When Zr3AlC (Pm-3m) is calculated with MS2, the density of states within about 0.2 eV of the Fermi level is 0.439 states/eV per atom.
When MgBa2F6 (P-3m1) is calculated with r²SCAN, the static permittivity is 12.0.
We ran r²SCAN on kotulskite (palladium monotelluride) (-1.5% [0001] uniaxial strain) and found that its calculated band gap is 0.00 eV. Experiment gives unstrained PdTe (NiAs type, P63/mmc) a band gap of 0 eV (a metal, no gap).
We ran HSE06 on ScInS2 (R3m) and found that its calculated band gap is 0.88 eV.